First-principles data

Within MS-PBEl, ScRuZn₅ (P4/mmm, no. 123) ((001) plane strained biaxially by +2.4%, remaining dimensions unchanged) is found to have a near-Fermi-level density of states (DOS, window half-width ≈ 0.2 eV) of 0.610 states/eV per atom. ZrTiSi (Pnma, no. 62) was studied in MACE-MPA-0 (machine-learned potential), where its cell volume per atom equals 17.5 Å3/atom. Within HSE06, Fe₂Co₅ (Immm, no. 71) (remark: doubtful: it includes the strain energy of another functional's geometry) is found to have a heat of formation of -0.09 eV/atom. Pb6Zn2TeSSe6 (I4mm) was studied in PBEsol, where its heat of formation equals -0.39 eV/atom. CS₂ (Pnma, no. 62) (at p = 1 GPa) was studied in MACE-MPA-0+D3(BJ) (machine-learned potential) (remark: doubtful: it relaxed to a cell whose proportions differ from the given one's by over 8%), where its cell volume per atom equals 23.4 Å3/atom. NaNbO₃ (P4mm, no. 99) (+3.6% [001]/[110] shear strain) was studied in PBEsol, where its E_strained − E_unstrained equals 2.117 meV per atom and its shear stress equals 1.915 GPa. Within HISS, PtTi (P4/mmm, no. 123) is found to have a near-Fermi-level density of states (DOS, window half-width ≈ 0.4 eV) of 0.707 states/eV per atom. Within r2SCAN+rVV10, α-GeS (+5.4% [010]/[001] shear strain) (remark: doubtful) is found to have an imaginary part of the refractive index at 589 nm of 0.420. Within r2SCAN, BeCu₂GeS₄ (I-4, no. 82) ((001)-plane biaxial strain: -1%) is found to have a median energy of optical excitations of 5.508 eV, an E_strained − E_unstrained of 1.478 meV per atom and a direction-averaged in-plane stress σip (positive for tension) of -1.262 GPa. C₈H₆BrN (P-1, no. 2) was studied in r2SCAN+D3(BJ), where its CBM effective mass equals 3.41 m_e. NbCoCu₄ (F-43m, no. 216) ((001)-plane biaxial strain: -1.5%) was studied in r2SCAN+rVV10, where its E_strained − E_unstrained equals 6.213 meV per atom and its direction-averaged in-plane stress σip (positive for tension) equals -5.607 GPa. Fe₂RuNi₂Cu (C2, no. 5) (parallel magnetic moments) was studied in HSE06, where its computed band-gap energy equals 0.00 eV.